Computed values

Crystal  Space group  System  Functional  Remark  Result
Co  Fm-3m  adsorbed atomic C on the (111) surface, unreconstructed, with the B step (close-packed, with a triangular microfacet), on the vicinal (332) surface with terraces 11.3 Å wide, one C per 7.3 Å of step, with C at the step, bonded to 1 Co of the terrace, 1 Co of the step's edge and 2 Co of the step's foot  DFT (PBEsol)  -  C magnetic moment 0.1 μB
orthorhombic antimony selenide  Pnma, No. 62  substitutional Pt on the Sb site, Wyckoff position 4c, coordinated by 6 Se at an average distance of 2.95 Å, most favourable growth conditions, Δμ_Pt = -0.86 eV and Δμ_Sb = -0.37 eV relative to the elemental phases  r²SCAN+rVV10 with HSE06 band edges  not checked against measurements  defect formation energy at the valence band maximum (q = +3) 0.39 eV; defect formation energy at the valence band maximum (q = +2) 1.08 eV; defect formation energy at the valence band maximum (q = +1) 0.93 eV; defect formation energy at the valence band maximum (q = 0) 1.66 eV; defect formation energy at the valence band maximum (q = -1) 1.75 eV; defect formation energy at the valence band maximum (q = -2) 3.36 eV
K_Ta in a-Ta50C25N25  -  averaged over the different sites  DFT (r2SCAN)  not checked against measurements; a learned potential made the glass  E_sub with μ_K and μ_Ta set to the bulk elements 4.64 eV
CoSi  P213  interstitial He, another low site, He next to 3 Si and 4 Co, 1.66 Å from the nearest ideal Si site  PBEsol on rescaled r²SCAN geometries  not checked against measurements  E − E_ref (no ZPE, ref. = most stable site in r2SCAN, with He adjacent to 2 Co + 1 Si) -0.01 eV
Ru(EtCp)2 adsorbed on amorphous HfO2 with 6.7 F per nm²  -  coverage 0.84 per nm², intact  rev-vdW-DF2//r²SCAN+rVV10  not checked against measurements; one small patch, and a learned potential made the glass; the surface is metastable, as it has a lower form  electronic adsorption energy ΔE_ads, exothermic negative -1.11 eV
pre-reaction complex of the gas-phase protonolysis Hf(N(CH3)2)4 + H2O2 → Hf(N(CH3)2)3(OOH) + HN(CH3)2  -  spin singlet  PW6B95-D3(BJ)//ωB97X-D3(BJ)  not checked against measurements  enthalpy change from the free reactants at 298 K -45.2 kJ mol⁻¹
amorphous InGaZnO4 of low density (5.53 g/cm³)  -  In atom (neighbours O at 2.08, 2.09, 2.11, 2.12 and 2.30 Å; nearest metal Zn at 3.08 Å; 4.62 Å from the defect) at an O vacancy holding one H (charge 0; as H on metal; the missing O was bonded to 1 In, 1 Ga and 1 Zn; nearest metals Ga at 1.7 Å, Zn at 2.2 Å, In at 2.3 Å, Ga at 2.8 Å and Ga at 3.3 Å)  LAK on r²SCAN geometries  a learned potential made the glass; it may ionize in a larger cell; this form is never the stable one in HSE06  integrated s spin density within the atom's PAW sphere 0.005 electrons; n_p↑ − n_p↓ within the atomic PAW sphere 0.000 electrons; d-projected spin population within the atomic PAW sphere 0.000 electrons
cyclo[CH(O)CHCHCHCH] adsorbed on Rh(100)  -  -  RPBE//rev-vdW-DF2  the same calculation in rev-vdW-DF2 missed its lab check  reaction energy to form it from the gases H2O, CH4 and H2 6.51 eV
HZO  Pc, No. 7  pair made of substitutional N on the O site and substitutional Al on the Hf site, polar orthorhombic phase, Hf and Zr in alternate (001) planes, charge +1, spin 1/2, on the O site with 2 Hf and 1 Zr at a mean 2.11 Å, about C1 symmetry, nucleus: Zr with 6 O at 2.03 to 2.22 Å and 1 N at 2.36 Å, 2.36 Å from the atom with the most spin  PBEsol on HSE06 geometries  -  C_Q(⁹¹Zr) -28.9 MHz; local spin population from Voronoi analysis -0.008 electrons
otherwise clean GaN(10-10)  -  band of the bend of GaH bonded to three N (mixed with the antisymmetric Ga-N stretch of NH bonded to three Ga; skeletal bend at NH bonded to three Ga; one mode per cell) at the reacting site before the step H* + H* → H2(g) (at two bonded surface atoms (Ga-H and N-H)), simulation cell of 1.3 nm²  r²SCAN+rVV10  not checked against measurements  infrared intensity I_⊥ (per cell, field perpendicular to the surface plane) 5.9 km/mol
F-covered Cu(100) at a coverage of 11.8 F atoms/nm², starting from the clean surface  -  removal of one surface atom as CuF(g), cell area 1.01 nm²  rev-vdW-DF2//r²SCAN+rVV10  not checked against measurements; a rebuilt layer, which a real surface needn't reach; an upper bound  removal energy at the easiest site found, with any ligands taken from the surface 2.78 eV
α-cristobalite SiO2(101) slab with single (Q3) silanols at a coverage of 4.9 nm⁻²  -  C atom (in C13H17O4Zr; bonded to 3 C and Zr) of the adsorbed product of the step O-Zr(MeCp)2(OMe)* + O3 → O-Zr(MeCp)(OMe)(MeCpO3)* (earlier: Zr(MeCp)2Me(OMe) binds at O-H and loses Me as CH4), at a coverage of 0.61/nm²  r²SCAN ΔSCF on r²SCAN+rVV10 geometries  not checked against measurements; the product may have lower forms  core-level C 1s binding-energy shift (relative to C bonded to 3 C and Zr in gaseous Zr(MeCp)2Me(OMe)) 0.88 eV; initial-state part of the C 1s shift (relative to C bonded to 3 C and Zr in gaseous Zr(MeCp)2Me(OMe)) 1.36 eV; final-state (screening) part of the C 1s shift (relative to C bonded to 3 C and Zr in gaseous Zr(MeCp)2Me(OMe)) -0.48 eV